First-principles data

[DFT-r2SCAN] YbCuSb [P63/mmc], neutral Yb vacancy, 24-atom cell, from the pure elements (remark: doubtful): formation energy = 2.50 eV